First-principles data

When a regular As-As bond near the Al2O3/As-terminated GaAs(001) interface (1.5 Å into the GaAs from interface 2, the lower As-terminated (001) face of GaAs against Al2O3, at a site bonded to 1 Al + 1 As + 2 Ga) is calculated with TASK (remark: one site in one model; a lower state of another sort isn't counted; a charge may be bound only by the small cell; the same calculation in HSE06 missed its lab check), the thermodynamic charge transition level ε(0/-1) referenced to the GaAs valence band maximum is 1.29 eV.